{"compound": "CaLa2Ga6", "space_group": "P6/mmm", "method": "DFT (r2SCAN)", "Ca 3d contribution to N(E_F) in states per eV per Ca atom": 0.40, "La 5d contribution to N(E_F) in states per eV per La atom": 0.89, "La 4f contribution to N(E_F) in states per eV per La atom": 0.064, "Ga 4s contribution to N(E_F) in states per eV per Ga atom": 0.017, "Ga 4p contribution to N(E_F) in states per eV per Ga atom": 0.27}
{"compound": "Sc6NiTe2", "space_group": "P-62m", "method": "DFT (r2SCAN)", "Sc 3d contribution to N(E_F) in states per eV per Sc atom": 1.29, "Ni 3d contribution to N(E_F) in states per eV per Ni atom": 0.62, "Te 5s contribution to N(E_F) in states per eV per Te atom": 0.005, "Te 5p contribution to N(E_F) in states per eV per Te atom": 0.055}
{"compound": "CaZrIr4Si4", "space_group": "P4/mmm, #123", "method": "DFT (r2SCAN)", "Ca 3d contribution to N(E_F) in states per eV per Ca atom": 0.097, "Zr 4d contribution to N(E_F) in states per eV per Zr atom": 0.71, "Ir 5d contribution to N(E_F) in states per eV per Ir atom": 0.18, "Si 3p contribution to N(E_F) in states per eV per Si atom": 0.082}
{"compound": "Nb3Be3Ga2", "space_group": "Cmcm", "method": "DFT (r2SCAN)", "Nb 4d contribution to N(E_F) in states per eV per Nb atom": 0.59, "Ga 4s contribution to N(E_F) in states per eV per Ga atom": 0.004, "Ga 4p contribution to N(E_F) in states per eV per Ga atom": 0.068}
{"compound": "Y4GeSbTe2", "space_group": "P2/m, #10", "method": "r2SCAN+rVV10", "Y 4d contribution to N(E_F) in states per eV per Y atom": 0.41, "Ge 4s contribution to N(E_F) in states per eV per Ge atom": 0.002, "Ge 4p contribution to N(E_F) in states per eV per Ge atom": 0.074, "Sb 5s contribution to N(E_F) in states per eV per Sb atom": 0.002, "Sb 5p contribution to N(E_F) in states per eV per Sb atom": 0.065, "Te 5s contribution to N(E_F) in states per eV per Te atom": 0.002}
{"compound": "LiTh2Si2", "space_group": "P4/mbm, #127", "method": "DFT (r2SCAN)", "Th 6d contribution to N(E_F) in states per eV per Th atom": 0.30, "Th 5f contribution to N(E_F) in states per eV per Th atom": 0.11, "Si 3p contribution to N(E_F) in states per eV per Si atom": 0.064}
{"compound": "Ag2Au2Ga", "space_group": "Cmcm, #63", "method": "DFT (r2SCAN)", "Ag 4d contribution to N(E_F) in states per eV per Ag atom": 0.064, "Au 5d contribution to N(E_F) in states per eV per Au atom": 0.090, "Ga 4s contribution to N(E_F) in states per eV per Ga atom": 0.14, "Ga 4p contribution to N(E_F) in states per eV per Ga atom": 0.49}
{"compound": "HfTaIr6", "space_group": "P4/mmm, #123", "method": "DFT (r2SCAN)", "Hf 5d contribution to N(E_F) in states per eV per Hf atom": 0.14, "Ta 5d contribution to N(E_F) in states per eV per Ta atom": 0.18, "Ir 5d contribution to N(E_F) in states per eV per Ir atom": 0.46}